Computed values

compound; symmetry; theory; result
Np3LiCs3Se8; R-3m; r2SCAN+rVV10; "electrons per atom (filled shells, Cs 5p) 6.0; band centre from the valence band top (filled shells, Cs 5p) -8.50 eV; electrons per atom (filled shells, Np 6d) 2.3; electrons per atom (filled shells, Np 5f) 3.9; band centre from the valence band top (filled shells, Np 5f) -0.79 eV; electrons per atom (filled shells, Se 4p) 4.6"
W2Sc2C3; C2/m; r²SCAN; "reflectance (450 nm) 44 %; reflectance (550 nm) 48 %; reflectance (633 nm) 46 %; reflectance (650 nm) 46 %"